First-principles data

## rhombohedral MgTi4S8 [R-3m, #166]
LDA results
D(E) averaged from about 0.4 eV below to about 0.4 eV above EF: 0.477 states/eV per atom

## trigonal Nb3Si5C8 [P3m1, #156], Sb dopant on a Si site (SbSi) (site 5 of 5), dopant: Sb, 20%
GGA-PBEsol results
D(E) averaged from about 0.4 eV below to about 0.4 eV above EF: 0.275 states/eV per atom